crystal & symmetry & method & result & experiment \\
\hline
ordered Zn0.5Hg0.5Se0.5Te0.5 & P3m1 & DFT (PBE) & volume 30.0 A^3/atom & - \\
w-BN & - & MACE-MPA-0 (machine-learned potential) & polycrystalline shear modulus in the Voigt-Reuss-Hill approximation 316.1 GPa; Hill Young's modulus E_H 751.1 GPa; C11 864.1 GPa; C12 194.4 GPa; C13 126.1 GPa; C33 990.0 GPa & BN (cubic, F-43m): shear modulus 409 GPa; BN (α, P63/mmc): Young's modulus 84.83 GPa (ceramic, 298 K, hot-pressed, parallel to pressing direction) \\
Cd2MgGeO4 & P3m1 & MACE-MPA-0 (machine-learned potential) & lowest zone-center optical phonon frequency (negative if imaginary) 32.00 cm⁻¹ & - \\
ZrHfN2 & Pmmn & WC & calculated VBM–CBM gap 0.00 eV & - \\